{"formula": "Ta(NH2)I5 adsorbed on N-terminated ε-TaN(10-11)", "xc": "rev-vdW-DF2", "remark": "some starts fell apart, so it may be short-lived", "d_min(I–Ta), adsorbate I to surface Ta [Å]": 2.85, "longest Ta-I bond length in the adsorbate [Å]": 3.38, "internal Ta-N bond length of the adsorbate [Å]": 1.94, "internal N-H bond length of the adsorbate [Å]": 1.02}
{"formula": "I adatom on Si-terminated TaSi2(10-12)", "xc": "rev-vdW-DF2", "remark": "the surface itself rearranges", "d_min(I–Ta), adsorbate I to surface Ta [Å]": 2.83, "d_min(I–Si), adsorbate I to surface Si [Å]": 2.85}